Calculated properties

1. α-AlF<sub>3</sub> (11-20), ligand transfer F* + SiHCl(CH3)2 → Cl* + SiHF(CH3)2, which hands Cl to a top Al atom (originally bonded to 5 F), 1.39 nm² cell: r²SCAN+rVV10 (remark: the ligand ends on another atom) Cl–Al interatomic distance in the final state for the intended bonding pair 3.57 Å